{"compound": "(001) face of silicon (2×1 structure, rest of the surface covered with H)", "system": "band of the C-H stretch of CH bonded to C and Si (2 modes per cell) at the reacting site after the step C2H2(g) → C2H2* (at the two atoms of one dimer (bare Si and bare Si)), 2.4 nm² cell", "method": "PBEsol", "remark": "the product may have lower forms", "harmonic wavenumber (intensity-weighted mean) [cm-1]": 3044}
{"compound": "splitting of SiCl3CH3* into CH3* + SiCl3* on the mixed nickel/silicon-terminated NiSi(111) surface", "method": "RPBE//rev-vdW-DF2", "remark": "only an estimate, as no saddle converged; the reactant is unbound in this method, so this means little", "activation barrier from the adsorbed reactant [eV]": 1.53}
{"compound": "CF4 on O-terminated TiN(111), with a full O layer occupying the next N layer's sites", "system": "coverage 1.08 per nm², intact", "method": "rev-vdW-DF2", "remark": "not checked against measurements; an idealized termination", "adsorption energy (negative if bound) [eV]": -0.17}
{"compound": "monoclinic HfO2", "space_group": "P21/c", "system": "point defect Br_O, on the O site with 3 Hf neighbours at a mean 2.08 Å, net spin 0 μB at charge +1 and 1 μB at charge 0", "method": "HSE06 + one-dimensional multiphonon theory", "remark": "from an extrapolated curve; near or past the s-wave limit, so it only shows fast capture; such values missed their lab check badly, and real capture can be far faster", "direct multiphonon capture cross-section at 300 K (electron capture at charge +1) [cm²]": 7.7e-13, "direct multiphonon capture cross-section at 150 K (electron capture at charge +1) [cm²]": 1.6e-12, "direct multiphonon capture cross-section at 450 K (electron capture at charge +1) [cm²]": 4.9e-13, "direct multiphonon capture coefficient at 300 K (electron capture at charge +1) [cm³/s]": 7.3e-06, "activation energy of the capture cross-section near 300 K (electron capture at charge +1) [eV]": -0.03}
{"compound": "Al(C2H5)2(EtCp) adsorbed on Al/Ni-terminated NiAl(110)", "method": "detailed balance with unit sticking on r2SCAN+rVV10//rev-vdW-DF2", "remark": "the same calculation in rev-vdW-DF2 missed its lab check on binding energies; a bond is so stretched that an adsorbate may be little more than its pieces; some starts fell apart, so it may be short-lived", "log10 of the desorption rate constant in s⁻¹ (200 °C)": 1.3, "log10 of the desorption rate constant in s⁻¹ (300 °C)": 4.4, "log10 of the desorption rate constant in s⁻¹ (400 °C)": 6.6}
{"compound": "(101)[010] symmetric tilt GB in C11b-structure MoSi2", "method": "LAK + Landauer transport", "remark": "the same calculation in r2SCAN missed its lab check on pure metals' clean boundaries; sensitive to the cell, as the crystal has few channels", "specific resistance [fΩ m²]": 3.38, "mean electron reflection probability [%]": 27.7, "Landauer conductance per area [×10¹⁵ S/m²]": 0.08187}
{"compound": "acid dissociation [Fe(C6H5O2)(H2O)4]²⁺ ⇌ [Fe(C6H4O2)(H2O)4]⁺ + H⁺ in water", "system": "ligand, in any protonation state: catecholate", "method": "LC-ωPBE-D3(BJ)/SMD//B3LYP-D4 with no outer waters and a literature proton hydration energy", "remark": "the same calculation in ωB97M-V/SMD missed its lab check; the method's mean absolute error on like measurements is 4.1 log units; a ligand is largely a radical, so the oxidation state is only formal", "pKa at 25 °C": -4.8}
{"compound": "a-InGaZnO4 obtained at a quenching rate of 3 K ps⁻¹", "system": "O atom (bonded to 1 Ga and 3 Zn; 3.42 Å from the defect) at an O vacancy (charge +2; the missing O was bonded to 2 In and 1 Ga; nearest metals In at 2.5 Å, In at 2.6 Å, Ga at 2.6 Å, Ga at 3.2 Å and Zn at 3.2 Å)", "method": "r²SCAN", "remark": "such values missed their lab check; a learned potential made the glass", "quadrupole coupling C_Q of ¹⁷O [MHz]": -2.34, "field-gradient asymmetry η": 0.81}
{"compound": "RuAl", "space_group": "Pm-3m", "system": "free-standing 1.9 nm thick (110) film, 9 atomic layers, with 7.9 O atoms/nm² adsorbed in an ordered layer on the top face, 300 K, current along [001]", "method": "r²SCAN", "remark": "not checked against measurements; magnetic here, unlike the bulk, perhaps spuriously; functionals differ widely on its moments", "ballistic conductance per width [G₀/nm]": 26.7, "ballistic conductance per cross-sectional area [×10¹⁵ S/m²]": 1.09, "ratio to the bulk's ballistic conductance per area": 0.860, "ratio to the bulk's conductivity (at the same constant relaxation time)": 0.672, "share of the ballistic conductance in the majority spin channel [%]": 50, "ratio to the clean film's ballistic conductance (along the same crystal direction)": 0.926}
{"compound": "cleavage of hydrogen from surface-bound SiHBr2, with SiBr2 and H both staying adsorbed, on tetragonal WSi2(112) terminated by silicon", "method": "harmonic transition-state theory on rev-vdW-DF2", "remark": "this method missed its lab check on barriers", "log10 of the forward rate constant in s⁻¹ (200 °C)": 7.5, "log10 of the forward rate constant in s⁻¹ (300 °C)": 8.3, "log10 of the forward rate constant in s⁻¹ (400 °C)": 8.9, "log10 of the backward rate constant in s⁻¹ (300 °C, per site at unit coverages)": 5.1}
{"compound": "surface-bound Nb(CH3O)5 on silicon-terminated NbSi2(10-12)", "method": "optB88-vdW//rev-vdW-DF2", "remark": "the same calculation in rev-vdW-DF2 missed its lab check", "adsorption energy (negative if bound) [eV]": -2.50, "formation energy (against Nb(s), CH4(g), H2O(g) and H2(g)) [eV]": -0.47}
{"compound": "tetragonal P42/nmc ZrO2 with Y and V substituting 9.38% and 9.38% of the cations, respectively", "system": "stress-free, one quasi-random Zr26Y3V3O64 cell", "method": "HSE06", "remark": "not checked against measurements", "mean optical permittivity": 4.72}
{"compound": "reaction Al(CH2CHCH2)(N(CH3)2)* → Al(N(CH3)2)* + CH2CHCH2* on Al/Ir-terminated IrAl(110)", "method": "rev-vdW-DF2", "remark": "this method missed its lab check", "activation barrier from the adsorbed reactant [eV]": 0.47}
{"compound": "bond-scission step acac(ad) → CH3C(O)CHC(CH2)O(ad) + H(ad) on the Ru(10-11) facet", "system": "acac: acetylacetonate", "method": "harmonic transition-state theory on RPBE//rev-vdW-DF2", "log10 of the forward rate constant in s⁻¹ (200 °C)": 12.0, "log10 of the forward rate constant in s⁻¹ (300 °C)": 12.2, "log10 of the forward rate constant in s⁻¹ (400 °C)": 12.3, "log10 of the backward rate constant in s⁻¹ (300 °C, per site at unit coverages)": 7.0}
{"compound": "La–Al co-doped polar o-phase ZrO2 (Pca2_1) with La on 3.12% and Al on 3.12% of cation sites, compensated by vacancies on 1.56% of O sites", "system": "stress-free, one quasi-random Zr30LaAlO63 cell, uniform polarization reversal through the tetragonal structure", "method": "HSE06 on r2SCAN+rVV10 geometries", "remark": "not checked against measurements", "switching barrier [meV per formula unit]": 19.3}
{"compound": "OsAl", "space_group": "Pm-3m", "system": "F trapped at a vacancy of Os, F next to 2 Al", "method": "r²SCAN", "remark": "rough, from a coarse k-mesh", "relaxation volume [Å³]": 2.2}
{"compound": "tetragonal Pt2Si", "system": "(101) top surface, current along [010], single crystal with fully diffuse surfaces", "method": "r2SCAN + a Boltzmann size-effect model", "remark": "not checked against measurements; its bulk resistivity comes from a calculation that missed its lab check", "thin-film resistivity at 295 K (5 nm thick) [μΩ cm]": 19.0, "thin-film resistivity at 295 K (10 nm thick) [μΩ cm]": 12.5, "thin-film resistivity at 295 K (20 nm thick) [μΩ cm]": 8.89}
{"compound": "C3H10N2 binding to [In(H2O)6]³⁺ in water (giving [In(C3H11N2)(OH)(H2O)4]³⁺ + H2O)", "system": "ligand, in any protonation state: 1,3-diaminopropane", "method": "r2SCAN-D4/SMD//B3LYP-D4 with 12 explicit outer waters", "remark": "the same calculation in ωB97M-V/SMD missed its lab check; the method's mean absolute error on like measurements is 1.9 log units", "log10 of the binding constant at 25 °C": 12.2}
{"compound": "gas-phase DEA reaction InClI + e⁻ → InCl + I⁻", "method": "B2GP-PLYP-D3(BJ)//ωB97X-D3(BJ)", "remark": "not checked against measurements", "thermochemical threshold energy at 0 K [eV]": -2.07}
{"compound": "an isolated pair of neutral S and La atoms", "system": "lowest electronic state found, relative to the separate atoms", "method": "scalar-relativistic Hartree-Fock", "remark": "not checked against measurements", "interaction energy (0.6 Å apart) [eV]": 919.2, "interaction energy (0.7 Å apart) [eV]": 555.5, "interaction energy (0.8 Å apart) [eV]": 360.4, "interaction energy (0.9 Å apart) [eV]": 245.9, "interaction energy (1 Å apart) [eV]": 169.4, "interaction energy (1.1 Å apart) [eV]": 116.3}
{"compound": "amorphous SiBCN containing 8 atomic percent hydrogen (modeled as Si28B24N54C8H10)", "system": "reaction B-N + NH3 → B-NH2 + H-N of one molecule with one B-N bond, at one 1.51 Å bond picked for a low product, with the attacked B bonded to 3 N, and the leaving N to 1 B and 2 Si at angles of 96° and 105° to the bond, in the product", "method": "r2SCAN+rVV10", "remark": "the glass is a bond-switching model", "Bader charge of the attacked B [e]": 2.26, "Bader charge of the leaving N [e]": -1.96, "Bader charge of the molecule's N [e]": -1.61, "Bader charge of the transferred H [e]": 0.43}
{"compound": "one Cu atom adsorbed on 2% biaxially tensile-strained free-standing pristine graphene", "system": "where it lands, in a periodic sheet of 72 atoms", "method": "r2SCAN+rVV10", "work function (on the atom's side) [eV]": 4.34}
{"compound": "zinc-blende Ge0.5Si0.5", "space_group": "F-43m", "system": "point defect Ca_Si, ordered model, neutral, Ca relaxed off the site, 1e20 defects/cm³", "method": "PBEsol (partly with r2SCAN force constants) + T-matrix and Boltzmann transport", "remark": "the same calculation in r2SCAN missed its lab check; rough, as its electronic state depends on the k-points; the real, disordered material conducts heat much less well; rough, as an atom is too loosely held to be harmonic; rough, as it relaxed to another structure than r2SCAN's; that move may be an artifact of one k-point; rough, as its distortion may be an artifact of one k-point; sensitive to a small gap between the defect's levels", "reduction of the lattice thermal conductivity at 300 K [%]": 82, "added thermal resistivity at 300 K [m K/kW]": 41}
{"compound": "the gas-phase reaction SnMe4 → SnMe3 + Me", "method": "a collision-limit estimate on r2SCAN-D4//PBE0-D3(BJ)", "remark": "not checked against measurements", "log10 of an upper bound on the high-pressure rate constant in s⁻¹ (200 °C)": -10.6, "log10 of an upper bound on the high-pressure rate constant in s⁻¹ (300 °C)": -5.5, "log10 of an upper bound on the high-pressure rate constant in s⁻¹ (400 °C)": -1.9}